DFT results

bare (110) surface of rutile TiO₂, surface Ti atom (bonded to 5 O, and to O of the adsorbate; 1.0 Å below the adsorbate-free surface's top heavy atom) beside the adsorbed product of the step MeOH → OMe* + H* (MeOH dissociates at a bond to H), θ = 0.87 nm⁻²; r2SCAN ΔSCF on r2SCAN+rVV10 geometries (remark: the product may have lower forms; less sure, as electrons probably drifted into a level that the hole pulls down; less sure for a transition metal in a compound); core-level Ti 2p3/2 binding-energy shift (relative to the substrate's own line) 0.07 eV; final-state (screening) part of the Ti 2p3/2 shift (relative to the substrate's own line) 0.21 eV